Simulation summary

Na₂PbCdO₄ [P2/c], temperature: 300
functional: Boltzmann equation in PET-MAD, on a structure that the potential relaxed and DFT didn't
off-diagonal share of the lattice thermal conductivity at 300 K in an MLIP-based BTE calculation: 11 %
MLIP-BTE ratio of four-phonon to total scattering for heat-conducting modes at T = 300 K: 7 %
Λ50 at 300 K (phonon BTE, MLIP): 25.5 nm